First-principles data

| formula | space group | theory | volume per atom [Å^3/atom] |
|---|---|---|---|
| ordered Ti$_{0.5}$Hf$_{0.5}$Cr$_{2}$ | F$\bar{4}$3m | PBEsol | 13.7 |